lanthanum trihydride (Fm-3m, No. 225) (uniaxially strained by +1% along [110]) was studied in MACE-MPA-0 (machine-learned potential), where its total energy per atom referenced to zero strain equals 0.390 meV per atom and its uniaxial stress (+ tensile, − compressive) equals 1.161 GPa. Si5C7 (Cm) (+1% biaxial strain in the (010) plane) was studied in SevenNet-l3i5 (machine-learned potential), where its total energy per atom referenced to zero strain equals 1.501 meV per atom and its mean biaxial stress (tension positive) equals 2.171 GPa. Within EAM (force field), D019 trititanium aluminide (uniaxially strained by -0.5% along [0001]) is found to have a total energy per atom referenced to zero strain of 0.253 meV per atom and a uniaxial stress (+ tensile, − compressive) of -0.950 GPa. Li2SrNb2O7 (I4/mmm) (+1% biaxial strain in the (001) plane) was studied in DFT (PBEsol), where its total energy per atom referenced to zero strain equals 2.408 meV per atom and its mean biaxial stress (tension positive) equals 3.322 GPa. Within GFN1-xTB (tight binding), 4H-germanium (+3% isotropic strain within the (10-10) plane) is found to have a total energy per atom referenced to zero strain of 16.49 meV per atom and a mean biaxial stress (tension positive) of 3.459 GPa. Within PET-OMat-S (machine-learned potential), HfTaNb2N4 (C2/m, No. 12) (uniaxially strained by +2% along [100]) is found to have a total energy per atom referenced to zero strain of 2.970 meV per atom and a uniaxial stress (+ tensile, − compressive) of 4.207 GPa. magnesium germanium nitride (P3m1, No. 156) (-0.75% isotropic strain within the (0001) plane) was studied in MACE-MPA-0+D3(BJ) (machine-learned potential), where its total energy per atom referenced to zero strain equals 1.228 meV per atom and its mean biaxial stress (tension positive) equals -2.168 GPa. Al4AsSb3 (I-42m) (-1.2% biaxial strain in the (001) plane) was studied in PET-OMAD-S (machine-learned potential), where its total energy per atom referenced to zero strain equals 2.056 meV per atom and its mean biaxial stress (tension positive) equals -1.011 GPa. Pt2GeSi (Pmma, No. 51) (+1% isotropic strain within the (001) plane) was studied in r2SCAN meta-GGA (remark: doubtful), where its total energy per atom referenced to zero strain equals 2.505 meV per atom. Within DFT (PBEsol), cubic BZO (Pm-3m, No. 221) (-1% isotropic strain within the (111) plane) is found to have a total energy per atom referenced to zero strain of 2.781 meV per atom and a mean biaxial stress (tension positive) of -3.102 GPa. Within MACE-MPA-0 (machine-learned potential), Li4Mg2SiSn (Cmm2, No. 35) (uniaxially strained by +1% along [001]) is found to have a total energy per atom referenced to zero strain of 0.145 meV per atom and a uniaxial stress (+ tensile, − compressive) of 0.247 GPa. Within PBE+D3, Zn2PCl (P3m1) (+3% biaxial strain in the (0001) plane) is found to have a total energy per atom referenced to zero strain of 15.26 meV per atom and a mean biaxial stress (tension positive) of 3.568 GPa. Within r2SCAN meta-GGA, GaAlNAs (P3m1, No. 156) (-1% isotropic strain within the (0001) plane) is found to have a total energy per atom referenced to zero strain of 2.021 meV per atom and a mean biaxial stress (tension positive) of -2.047 GPa. Within PET-MAD-S 1.6 (machine-learned potential), PdNiGeSi (Pmn21, No. 31) (shear strain of +1.5% between the [100] and [010] directions) is found to have a total energy per atom referenced to zero strain of 0.783 meV per atom and a shear stress of 1.208 GPa. Within GFN1-xTB (tight binding), SiGe (Pm) (-1% biaxial strain in the (001) plane) is found to have a total energy per atom referenced to zero strain of 2.409 meV per atom and a mean biaxial stress (tension positive) of -1.680 GPa. Ba2ZrTiO6 (P4/mmm, No. 123) (+1% isotropic strain within the (100) plane) was studied in rigid-ion Morse (force field), where its total energy per atom referenced to zero strain equals 2.897 meV per atom and its mean biaxial stress (tension positive) equals 3.319 GPa. scandia (R3m, No. 160) (+2.4% axial strain along [11-20] at fixed cross-section) was studied in rigid-ion Morse (force field), where its total energy per atom referenced to zero strain equals 6.252 meV per atom and its uniaxial stress (+ tensile, − compressive) equals 6.371 GPa. Within CHGNet 0.3.0+D3(BJ) (machine-learned potential), 19H-SiC (P3m1) (+1.2% biaxial strain in the (0001) plane) is found to have a total energy per atom referenced to zero strain of 3.044 meV per atom and a mean biaxial stress (tension positive) of 3.902 GPa. AgScSe2 (I41/amd, No. 141) (uniaxially strained by -1% along [110]) was studied in MACE-MPA-0 (machine-learned potential), where its total energy per atom referenced to zero strain equals 0.351 meV per atom and its uniaxial stress (+ tensile, − compressive) equals -0.489 GPa. InBi3Te3 (R3m, No. 160) ((0001) in-plane biaxial strain of +3%, no out-of-plane cell relaxation) was studied in optB88-vdW, where its total energy per atom referenced to zero strain equals 7.804 meV per atom and its mean biaxial stress (tension positive) equals 1.416 GPa. ZrVN2 (Pmmm, No. 47) (shear strain of +3.38% between the [001] and [010] directions) was studied in SevenNet-0 (machine-learned potential), where its total energy per atom referenced to zero strain equals 1.712 meV per atom and its shear stress equals 1.519 GPa. ZrWSn2Se4S4 (C2/m, No. 12) ((100) in-plane biaxial strain of +1.5%, no out-of-plane cell relaxation) was studied in MACE-MPA-0 (machine-learned potential), where its total energy per atom referenced to zero strain equals 2.838 meV per atom and its mean biaxial stress (tension positive) equals 1.156 GPa. Ti3Ta3Ru4Cu2 (P-3m1) (-2.4% biaxial strain in the (0001) plane) was studied in r2SCAN meta-GGA (remark: doubtful), where its total energy per atom referenced to zero strain equals 19.75 meV per atom. Within DFT (PBEsol), Be3ZnO4 (I-42m, No. 121) (+1% isotropic strain within the (001) plane) is found to have a total energy per atom referenced to zero strain of 1.208 meV per atom and a mean biaxial stress (tension positive) of 2.602 GPa.